Calculated properties

wurtzite zinc oxide [No. 186], tin–vacancy complex (Sn_Zn–V_Zn), charge +2, spin 1, about Cs symmetry, nucleus: Zn with 4 O at 1.94 to 2.02 Å, 2.02 Å from the atom with the most spin, mean of 2 alike / PBEsol on HSE06 geometries (remark: the isotropic part lacks core polarization) / isotropic part of the zinc-67 hyperfine coupling: -7.30 MHz / ⁶⁷Zn anisotropic hyperfine constant b (A∥ = a + 2b): 1.00 MHz